| Formula | Space group | Case | Functional | Remark | Defect formation energy [eV] |
|---|---|---|---|---|---|
| rhombohedral La₆ZrO₁₂ | R-3 | neutral native La interstitial, vs. pure elements, 38 atoms/cell | HSE06 hybrid DFT | doubtful: it includes the strain energy of another functional's geometry | -10.18 |